Computed values

We ran SCAN on In1 Ni1 Sn1 (P4/nmm) and found that its density of states within about 0.2 eV of the Fermi level is 0.349 states/eV per atom. We ran AM05 on Ni2 Rh1 Ti3 (P4/mmm) and found that its density of states within about 0.2 eV of the Fermi level is 1.263 states/eV per atom. We ran DFT (PBEsol) on Si6 Ta1 V2 (C222) and found that its density of states within about 0.2 eV of the Fermi level is 0.494 states/eV per atom, its shear modulus (Hill average) is 151.8 GPa, its Young's modulus (Hill average) is 359.2 GPa, its Poisson's ratio (Hill average) is 0.183, its longitudinal speed of sound in a polycrystal is 7.858 km/s and its transverse speed of sound in a polycrystal is 4.892 km/s. We ran HSE06 hybrid DFT on Sb1 Sc2 Sn1 (R3̄m) and found that its density of states within about 0.2 eV of the Fermi level is 0.354 states/eV per atom and its mean Fermi velocity is 6.530 10⁵ m/s. We ran LAK on Al5 Rh3 (Fmm2) and found that its density of states within about 0.2 eV of the Fermi level is 0.370 states/eV per atom. We ran BLYP on L12 CrPd3 (Pm-3m) (+2.25% shear strain between [110] and [001]) (remark: not the ground state) and found that its density of states within about 0.2 eV of the Fermi level is 1.601 states/eV per atom, its mean Fermi velocity is 2.377 10⁵ m/s, its spin polarisation near the Fermi level is 51.25 %, its largest spin moment on one atom is 3.113 μB, its energy relative to the unstrained cell is 1.592 meV/atom and its shear stress is 1.429 GPa. We ran r2SCAN+rVV10 on VSnS3Te (P3m1) and found that its density of states within about 0.2 eV of the Fermi level is 0.615 states/eV per atom, its spin polarisation near the Fermi level is 67.09 % and its largest spin moment on one atom is 1.484 μB. We ran DFT-LDA on B1 Bi2 Ga1 In2 Sb2 (Pmm2) and found that its density of states within about 0.2 eV of the Fermi level is 0.099 states/eV per atom.